Task: estimate the r2SCAN result for Hg₂Ag₃NaGe₂S₈ (space group P-4).
Answer: density 5.05 g/cm³, energy above competing phases 8 meV/atom and cohesive energy 3.04 eV/atom

Task: estimate the r2SCAN result for the (310) surface plane of intermetallic Ta₅Ag (space group Cmmm).
Answer: surface energy 2.44 J/m2

Task: estimate the an estimate of Ce³⁺'s light (r2SCAN+U ΔSCF and a learned potential's force constants, scaled to measurement) result for rhombohedral yttrium oxychloride.
Answer: estimated energy of Ce³⁺'s 5d-4f emission 2.88 eV

Q: What does r2SCAN give for the (101) surface plane of gallium aluminum bismuth arsenide Ga₈Al₇BiAs₁₆ (space group I-42m)?
A: The surface energy is 0.58 J/m2.

Task: estimate the HSE06 result for Ruddlesden-Popper barium orthostannate.
Answer: calculated band gap 4.37 eV

Task: estimate the r2SCAN result for the (010) surface of LiSrLa3ZnSb2O12 (space group Pc).
Answer: surface energy 1.19 J/m2

Q: What does r2SCAN give for the yttrium indium nitride Y₇In₃N₂ (space group Cmmm)?
A: The elongation of the equilibrium shape is 1.09, the flatness of the equilibrium shape is 1.6, the share of the equilibrium shape on its main form of face is 43 %, the mean surface energy of the equilibrium shape is 0.98 J/m², the formation energy of a 5 nm particle is -0.847 eV per atom and the sphericity of the equilibrium shape is 0.85.

Task: estimate the r2SCAN result for the neodymium iron boride NdFeB₄ (space group Pbam) (remark: 4f moments left out).
Answer: net moment 0.28 μB/atom